Simulation summary

According to r²SCAN + SOC, AgScSe2 (P-3m1) has a spin splitting ΔEVB of 0.00 meV, a VB spin-splitting coefficient α of 0.00 eV Å, a conduction-band spin splitting of 0.00 meV and a spin-splitting parameter α of the conduction band of 0.00 eV Å.

According to r²SCAN, FePdSb4 (#10) has a Fe 3d projected DOS at the Fermi level (states/eV per Fe atom) of 0.44, a Pd 4d projected DOS at the Fermi level (states/eV per Pd atom) of 0.097, a Sb 5s projected DOS at the Fermi level (states/eV per Sb atom) of 0.023 and a Sb 5p projected DOS at the Fermi level (states/eV per Sb atom) of 0.16.

According to r²SCAN, Ca6NbO8 (#225) has a largest local spin moment inside an integration sphere of 0.43 μ_B.

According to HSE06, Cs2MnBr4 (#62) has a calculated minimum direct band gap of 4.77 eV.

According to r²SCAN, Sc2Mg2Cu2AgZn (#115) has a second-order elastic constant C11 of 145 GPa, a second-order elastic constant C12 of 34.0 GPa, a second-order elastic constant C13 of 67.5 GPa, a second-order elastic constant C33 of 111 GPa, a second-order elastic constant C44 of 57.3 GPa and a second-order elastic constant C66 of 22.7 GPa.

At the r²SCAN level, Hf3Pt4Si4 (#71) shows an imaginary dielectric function ε2 (interband only) at 0.5 eV of 66, an imaginary dielectric function ε2 (interband only) at 0.75 eV of 33, an imaginary dielectric function ε2 (interband only) at 1 eV of 23, an imaginary dielectric function ε2 (interband only) at 1.25 eV of 20, an imaginary dielectric function ε2 (interband only) at 1.5 eV of 21 and an imaginary dielectric function ε2 (interband only) at 2 eV of 19.

At the HSE06 level, Sr2SiO4 (#11) shows a calculated minimum direct band gap of 6.25 eV and a calculated energy gap including spin-orbit interaction of 5.92 eV.

According to r²SCAN+rVV10, CaAc2InN (#123) has an absorption cross section per particle volume (C_abs/V) for a small sphere immersed in water, 400 to 700 nm of 18 μm²/μm³ and an absorption cross section per particle volume (C_abs/V) for a small sphere immersed in water, 700 to 1350 nm of 5.8 μm²/μm³.

At the r²SCAN level, Mg2GaSbO6 (#146) shows an electron eff. mass (ab plane) of 0.38 m₀ and a c-axis electron effective mass of 0.34 m₀.

At the r²SCAN level, MgZr3Ti2 (#123) shows a ρλ product along the least favorable axis of 27.5 ×10⁻¹⁶ Ω m².

According to r²SCAN+U, perovskite TbMnO3 has a second-order elastic constant C44 of 86.1 GPa, a second-order elastic constant C55 of 81.4 GPa and a second-order elastic constant C66 of 101 GPa.

According to r²SCAN, ScHf2NbCo8 (#160) has a μ_Sc of -0.29 μ_B and a μ_Nb of -0.30 μ_B.